Computed values

[r²SCAN] VPdAu (space group Pmmn): formation energy with respect to competing phases = 25 meV per atom, electronic density of states at the Fermi level N(E_F) = 0.37 per eV per atom
[r2SCAN+rVV10] Pb5Ti6SnO18 (space group P4mm): formation energy with respect to competing phases = 20 meV per atom